Computed values

## initially bare amorphous InGaZnO4, after adsorbing 12.0 H per nm², reaction H(g) → H(surface), 1.16 nm² cell
RPBE//r2SCAN+rVV10 results
remark: not checked against measurements; a rebuilt layer, which a real surface needn't reach; one patch of a glass that a learned potential made
mean reaction energy (from zero up to this coverage): -2.58 eV

## α-cristobalite SiO2(101) with 4.9 single silanols per nm², O atom (in C4H9Cl2HfO; bonded to C and Hf; accepting an H bond from O) of the adsorbed product of the step O-HfCl3* + tBuOH → O-HfCl2(OtBu)* + HCl (earlier: HfCl4 binds at O-H and loses Cl as HCl), coverage 0.61 per nm²
HSE06 ΔSCF on r2SCAN+rVV10 geometries results
remark: not checked against measurements; the product may have lower forms
core-level O 1s binding-energy shift (relative to O bonded to H and C in gaseous tBuOH): -1.37 eV

## OH-terminated amorphous HfO2 (6.7 OH nm⁻²), C atom (bonded to 3 H and Al; C-Al 1.95 Å) of intact adsorbed AlMe2Cl, surface coverage 0.84 nm⁻²
HSE06 ΔSCF on r2SCAN+rVV10 geometries results
remark: not checked against measurements; one small patch, and a learned potential made the glass
core-level C 1s binding-energy shift (relative to C bonded to 3 H and Al in gaseous AlMe2Cl): -2.45 eV

## a-In-Ga-O (cation ratio In:Ga = 1:1), 12 O atoms (those within 4 Å of the defect) at interstitial H (charge -1; as H on metal; nearest metals Ga at 1.5 Å, In at 1.9 Å, In at 3.1 Å, Ga at 3.2 Å and Ga at 3.2 Å)
r²SCAN results
remark: not checked against measurements; a learned potential made the glass; usually not the lowest form at this charge; without the cell's charged background, about 0.2 eV higher per unit of positive charge
mean initial-state O 1s binding-energy shift (relative to the same atoms without the defect): -0.30 eV

## bare ruthenium(0001), reaction HfCp2Cl2 → Hf(C5H5)2Cl* + Cl* (HfCp2Cl2 = dichlorobis(cyclopentadienyl)hafnium) at a full inhibitor layer of bis(dimethylamino)dimethylsilane (bound by SiMe2(NMe2)2 → SiC6H17N2* + ½ H2; 1.9 per nm²), 10 Pa gas pressure, 1.57 nm² cell
transition-state theory on rev-vdW-DF2//r2SCAN+rVV10 results
remark: not checked against measurements; an unconfirmed saddle; its electronic state is in doubt; the inhibitors move aside, over an unknown barrier; with estimated vibrations
log10 of the rate constant of the reaction from the adsorbed state in s⁻¹ (250 °C): -0.2